Calculated properties

crystal & system & method & remark & result \\
\hline
amorphous form of InGaZnO$_{4}$ & O atom (bonded to 1 In and 2 Zn; 2.97 Å from the defect) at an O vacancy holding two H (charge +2; as one H on metal and a hydroxyl; the missing O was bonded to 2 In and 1 Ga; nearest metals Ga at 1.8 Å, In at 2.1 Å, In at 3.0 Å, Ga at 3.7 Å and Ga at 3.7 Å) & HSE06 on r2SCAN geometries & such values missed their lab check; a learned potential made the glass & quadrupole coupling C_Q of ¹⁷O 4.68 MHz \\
amorphous In-Ga-Zn oxide (In:Ga:Zn = 1:3:6) & O atom (bonded to 1 Ga and 3 Zn; 2.58 Å from the defect) at an O vacancy holding two H (charge +2; as one H on metal and a hydroxyl; the missing O was bonded to 1 Ga and 3 Zn; nearest metals Ga at 1.8 Å, Zn at 2.1 Å, Zn at 2.3 Å, Zn at 2.8 Å and Zn at 3.3 Å) & DFT (r2SCAN) & such values missed their lab check; a learned potential made the glass; the structure isn't a minimum in HSE06 & quadrupole coupling C_Q of ¹⁷O 3.85 MHz; field-gradient asymmetry η 0.42 \\